DFT results

| crystal | case | theory | remark | result |
|---|---|---|---|---|
| copper in place of an titanium atom in amorphous TiN | unweighted average over sites | RPBE on r2SCAN geometries | not checked against measurements; a learned potential made the glass; only 2 sites gave a value; sites were chosen for an easy hop of the host's atom | vacancy-mediated migration barrier into an adjacent Ti vacancy 0.16 eV; activation energy of the vacancy hop relative to that of Ti itself (difference in barriers minus vacancy binding) -0.77 eV |
| silicon in place of an titanium atom in amorphous Ti₄₇N₃₃O₂₀ | unweighted average over sites | r2SCAN | not checked against measurements; a learned potential made the glass; sites were chosen for an easy hop of the host's atom | vacancy-mediated migration barrier into an adjacent Ti vacancy 0.74 eV |
| molybdenum in place of an titanium atom in amorphous TiB₂ | unweighted average over sites | RPBE on r2SCAN geometries | not checked against measurements; a learned potential made the glass; sites were chosen for an easy hop of the host's atom | vacancy-mediated migration barrier into an adjacent Ti vacancy 2.36 eV |
| tungsten in place of an titanium atom in amorphous TiSi | unweighted average over sites | PBEsol on r2SCAN geometries | not checked against measurements; a learned potential made the glass; sites were chosen for an easy hop of the host's atom | vacancy-mediated migration barrier into an adjacent Ti vacancy 1.25 eV |
| aluminum in place of an titanium atom in amorphous TiN | unweighted average over sites | PBEsol on r2SCAN geometries | not checked against measurements; a learned potential made the glass; some hops don't start from their lowest state; sites were chosen for an easy hop of the host's atom | vacancy-mediated migration barrier into an adjacent Ti vacancy 0.61 eV |
| Au on Ti's site in amorphous TiN | mean over sites | RPBE on r2SCAN geometries | not checked against measurements; a learned potential made the glass; other atoms move most in some hops; some hops don't start from their lowest state; sites were chosen for an easy hop of the host's atom | vacancy-mediated migration barrier into an adjacent Ti vacancy 0.14 eV |
| ruthenium in place of an titanium atom in amorphous Ti₃₅Al₁₅N₅₀ | unweighted average over sites | PBEsol on r2SCAN geometries | not checked against measurements; a learned potential made the glass; some hops don't start from their lowest state; sites were chosen for an easy hop of the host's atom | vacancy-mediated migration barrier into an adjacent Ti vacancy 0.58 eV |
| Ag on Ti's site in amorphous TiSi | mean over sites | r2SCAN | not checked against measurements; a learned potential made the glass; only 2 sites gave a value; sites were chosen for an easy hop of the host's atom | vacancy-mediated migration barrier into an adjacent Ti vacancy 0.18 eV |
| germanium in place of an titanium atom in amorphous Ti₄₂C₁₇N₄₁ | unweighted average over sites | PBEsol on r2SCAN geometries | not checked against measurements; a learned potential made the glass; some hops end in hardly any well; sites were chosen for an easy hop of the host's atom | vacancy-mediated migration barrier into an adjacent Ti vacancy 0.95 eV |
| boron in place of an titanium atom in amorphous Ti₄₂C₁₇N₄₁ | unweighted average over sites | PBEsol on r2SCAN geometries | not checked against measurements; a learned potential made the glass; sites were chosen for an easy hop of the host's atom | vacancy-mediated migration barrier into an adjacent Ti vacancy 1.71 eV |
| P on Ti's site in amorphous Ti42C17N41 | mean over sites | r2SCAN | not checked against measurements; a learned potential made the glass; sites were chosen for an easy hop of the host's atom | vacancy-mediated migration barrier into an adjacent Ti vacancy 1.63 eV |
| ruthenium in place of an titanium atom in amorphous Ti₃₈B₂₅N₃₇ | unweighted average over sites | RPBE on r2SCAN geometries | not checked against measurements; a learned potential made the glass; the electronic state varies in some hops; sites were chosen for an easy hop of the host's atom | vacancy-mediated migration barrier into an adjacent Ti vacancy 1.93 eV |